Computed values

[scalar-relativistic Hartree-Fock] an isolated pair of neutral K and Pb atoms, lowest electronic state found, relative to the separate atoms (remark: not checked against measurements): interatomic potential at 0.3 Å = 8969.7 eV, interatomic potential at 0.35 Å = 6054.5 eV, interatomic potential at 0.4 Å = 4197.0 eV, interatomic potential at 0.45 Å = 2985.3 eV, interatomic potential at 0.5 Å = 2184.4 eV, interatomic potential at 0.6 Å = 1251.9 eV
[HSE06] hexagonal La2O3, W_La center: shortest W–O separation, defect charge -1 = 1.97 Å, tungsten displacement from the lattice site in the -1 charge state = 1.06 Å, shortest W–O separation, defect charge -2 = 1.90 Å, tungsten displacement from the lattice site in the -2 charge state = 0.60 Å, shortest W–O separation, defect charge -3 = 1.94 Å, tungsten displacement from the lattice site in the -3 charge state = 0.63 Å
[HSE06 (relaxed in HSE06)] an interstitial O2 molecule in amorphous InGaZnO4 (cooled at 270 K/ps), at a site beside a void where it rests at charge 0 as a triplet O2 molecule, with O bonded to no metal, and O bonded to no metal, Fermi level at the conduction band minimum, against O2 gas (remark: a learned potential made the glass; not checked against measurements, and a related check on crystals missed; without dispersion; one site in one model; includes a lasting rearrangement of the glass): energy required to form the defect in charge state -1 = -0.26 eV, energy required to form the defect in charge state -2 = -1.20 eV
[rev-vdW-DF2] SiF on the Si-terminated IrSi(011) surface (axes b < a < c): d_min(Si–Ir), adsorbate Si to surface Ir = 2.39 Å, shortest silicon-silicon bond from adsorbate to surface = 2.58 Å, F–Si bond length in the adsorbate = 1.61 Å
[LAK] V_O in TiN(001)/a-Al2O3/TiN(001) with 5.2 additional O/nm², distance to the outermost electrode plane 3.8 Å, interface 2, in am-Al2O3, coordination 3 Al, sheet density 8.6×10¹³ cm⁻² (remark: one site in one model; includes a wider rearrangement of the stack; another form of the defect shifts it differently; only its sign was checked against measurements): electron barrier shift (positive for an increase in effective work function) = -0.52 eV
[RPBE on rescaled rev-vdW-DF2 geometries] antimony substituting for a single rhodium atom 0.8 Å beneath the silicon-terminated (011) surface of RhSi in the MnP structure, indexed with b < a < c, Sb off-site after relaxation (remark: the same calculation in rev-vdW-DF2 missed its lab check on pure metals; reference state: a whole plane shifted sideways, so it may depend on the slab's size; reference state: metastable, as a structure with a displaced host atom lies lower): solute segregation energy (zero at the corresponding site 3.3 Å deep, negative where this site is more stable) = -1.79 eV
[r2SCAN+rVV10] pristine p(2×2)-reconstructed Si(100) with buckled dimers, C atom (in C3H9OSi; bonded to 3 H and Si; one of 3 alike) of reacted SiMe3(OMe) (split into C3H9OSi (on Si) and CH3 (on Si)), surface coverage 0.85 nm⁻² (remark: other products may be lower): bond distance R(C–H) = 1.09 Å, bond distance R(C–Si) = 1.86 Å, height above the topmost non-hydrogen atom of the adsorbate-free surface = 2.3 Å
[r2SCAN+rVV10] hydrogenated amorphous SiCN with 21 atomic percent hydrogen (simulated as Si46N32C26H28), reaction Si-H + HF → Si-F + H2 of one molecule with one Si-H bond, at one 1.48 Å bond picked for a low product, with the attacked Si bonded to 1 H and 3 N, and the leaving H to 1 Si, in the product (remark: the glass is a bond-switching model): Bader effective charge of the Si being attacked = 3.14 e, Bader charge on the F atom of the molecule = -0.87 e
[RPBE//r2SCAN+rVV10] α-AlF3(01-12) at its sixfold-coordinated site, ligand transfer F* + CCl4 → Cl* + CFCl3, which hands Cl to a top Al atom (originally bonded to 6 F), 1.92 nm² slab cell (remark: r2SCAN+rVV10 missed its lab check on barriers; a higher saddle may lie on the way; the barrier may be largely the molecule's release from another site; the saddle may be that of another motion): activation energy Ea, referenced to the adsorbed state = 0.60 eV, energy of the TS referenced to the separated reactants = 0.99 eV, reverse activation barrier relative to an intermediate = 0.57 eV, max_(i<j) (Ej − Ei) along the reaction path, including desorption = 0.99 eV
[r2SCAN+rVV10] (Ga, Sb) co-doped anatase TiO2 (2 Ga_Ti + 2 Sb_Ti in 8 f.u.), most stable configuration found, fully relaxed cell (remark: this method missed its lab check; these methods wrongly put other TiO2 phases below rutile): relative energy (rutile = 0) = 178.8 meV per formula unit
[HSE06-D3(BJ)//r2SCAN+rVV10] chlorinated m-HfO2(-111), Cl areal density 9.2 × 10¹⁴ cm⁻², reaction HfI* + Cl* + HI(g) → HfI2* + HCl(g) at a top Hf atom (originally bonded to 4 O and 3 Cl), 1.31 nm² slab cell (remark: not checked against measurements; includes the strain of a crowded layer; may include a rearrangement of the surface): reaction energy of the ligand's uptake = 0.04 eV
[ωB97X-D3(BJ)] reactant-side complex along the gas-phase abstraction path from RhH(CO)4 + CH3 to Rh(CO)4 + CH4, in the doublet electronic state: Rh–H distance (bond broken in the reaction) = 1.58 Å, rhodium-hydrogen bond order from Mayer analysis for the bond that the reaction breaks = 0.77, C-H bond distance (bond that forms during the reaction) = 2.72 Å, MBO(C–H) for the bond formed during the reaction = 0.00
[scalar-relativistic CCSD(T)] an isolated pair of neutral Ga and Y atoms, lowest electronic state found, head-on collision, by centre-of-mass energy (remark: not checked against measurements): internuclear separation at closest approach for E = 1000 eV = 0.611 Å, internuclear separation at closest approach for E = 3000 eV = 0.4287 Å
[r2SCAN ΔSCF on r2SCAN+rVV10 geometries] amorphous Si3N4 with 4.3 NH2 and 4.3 NH per nm², surface N atom (bonded to 2 H, and to C of the adsorbate; donating an H bond to N; 0.5 Å below the adsorbate-free surface's top heavy atom) beside reacted Mo(CO)6 (turned into C6H2MoNO6 (with NH2 from the slab, on Si)), coverage 0.86 per nm² (remark: its lab check passed, but had no case like this; one small patch, and a learned potential made the glass; the surface is metastable, as it has a lower form; other products may be lower): N 1s core ionization energy (relative to the vacuum level of the surface with no adsorbate, calibrated using one experimental peak) = 403.88 eV, ΔBE(N 1s) vs. the substrate peak = 2.86 eV, N 1s initial-state shift vs. the substrate line = 2.49 eV, core-hole screening contribution to the N 1s BE shift relative to the substrate signal = 0.37 eV
[r2SCAN+rVV10] clean Si-Co-Si trilayer-terminated CoSi2(111), surface Co atom (bonded to 7 Si, and to N of the adsorbate; 0.6 Å below the adsorbate-free surface's top heavy atom) beside intact adsorbed Co(CO)3(NO), surface coverage 0.91 nm⁻² (remark: at best metastable, as a reacted form is lower): minimum bond distance r_min(Co–Si) = 2.25 Å, length of the longest cobalt–silicon bond = 2.40 Å, Co(surface)-N(adsorbate) bond distance = 1.88 Å
[r2SCAN+rVV10] tetragonal (P42/nmc) Hf0.5Zr0.5O2 with Ba on 6.25% of the cation sites and compensating vacancies on 3.12% of the O sites, stress-free, one quasi-random Hf15Zr15Ba2O62 cell (remark: the tetragonal cell is distorted, and is tetragonal only on average): ECN(Ba) = 7.3, average bond length lav of Ba = 2.602 Å, ECN(Hf) = 6.6, average bond length lav of Hf = 2.131 Å, ECN(Zr) = 6.7, average bond length lav of Zr = 2.155 Å
[r2SCAN] monoclinic ZrO2, O_i-H_i pair, charge +1, at a 3-fold site of O, C1 symmetry, local vibrational mode: the highest of 3, mainly a stretch of O-H (remark: the neighbours' giving way would lower it by roughly 2%): ν_anh(0→1) of the uncoupled mode = 3365 cm^-1, first-overtone band position including anharmonicity = 6528 cm^-1, anharmonic v = 0 → 1 transition wavenumber on deuteration (H → D) = 2486 cm^-1, anharmonic isotopic frequency ratio ν_H/νD = 1.353, relative anharmonic correction to the harmonic frequency = -5.4 %
[RPBE + harmonic transition-state theory on rescaled rev-vdW-DF2 geometries and vibrations] near-surface N out-diffusion in Ir(111), 10.3 at./nm² of adsorbed N (6 per simulation cell), weakest-bound atom migrating from the deeper (2.15–4.3 Å) to the shallower (≤ 2.15 Å) subsurface region, most stable site in each, others as surface spectators (remark: not checked against measurements): log₁₀(k/s⁻¹) at 200 °C = 0.4, log₁₀(k/s⁻¹) at 300 °C = 2.7, log₁₀(k/s⁻¹) at 400 °C = 4.3
[scalar-relativistic MP2] isolated neutral La–Tl atom pair, b = 0 trajectory on the lowest electronic state found, as a function of relative translational energy (remark: not checked against measurements; less sure, as one determinant describes the pair poorly): internuclear separation at closest approach for E = 1000 eV = 0.789 Å
[HSE06-D3(BJ)//r2SCAN+rVV10 with a ωB97M-V cluster correction] amorphous SiO2 with a surface OH density of 4.1 nm⁻², etch step (*O)2SiF2 + HCOOH(g) → (*O)SiF2(OCHO) + *OH (HCOOH breaking the Si-O back bond; once the site has reacted with 1 HF), reacting Si: initial d(Si-F) = 1.57, 1.58 Å, d(Si-O) = 1.60, 1.61 Å, 1.61 Å bond broken, 1.45 nm² supercell (remark: r2SCAN+rVV10 missed its lab check on barriers; one patch of a glass that a learned potential made; one site of one small amorphous model; the surface is metastable, as it has a lower form): forward barrier from the adsorbed state = 0.89 eV, ΔE‡ measured from the separated reactants = 0.23 eV, reverse activation energy = 0.10 eV
[ωB97M-V//ωB97X-D3(BJ)] gas-phase fragmentation of the TaCl3Br2⁻ anion to Br⁻ and neutral TaCl3Br (remark: not checked against measurements): reaction energy for dissociation at 0 K = 2.34 eV
[transition-state theory on r2SCAN+rVV10] organosilicate glass (SiCOH) with one methyl group to three Si (modelled as Si30C10O55H30), one Kr atom (remark: not checked against measurements; the glass is a bond-switching model; uncertain by an order of magnitude or more; a real film may be far more permeable): log10 permeability in mol/(m s Pa) at 25 °C (dilute-gas limit, median of 5 cells) = -24.8, log10 permeability in mol/(m s Pa) at 200 °C (dilute-gas limit, median of 5 cells) = -20.7, log10 permeability in mol/(m s Pa) at 400 °C (dilute-gas limit, median of 5 cells) = -18.7
[PBEsol + Kubo-Greenwood] ZrN (Fm-3m), randomly placed C atoms on N sites, 2.9 per 100 lattice sites, or 6% of the N sites, atoms at rest, averaged over directions (remark: not checked against measurements): residual electrical resistivity = 1.9 μΩ·cm, ρ_res/c (c = defect concentration) = 0.66 μΩ cm per % of sites
[r2SCAN-D4//ωB97X-D3(BJ)] gas-phase dissociative electron attachment e⁻ + CuCp → Cu + Cp⁻ (remark: not checked against measurements): thermochemical threshold at 0 K = 0.53 eV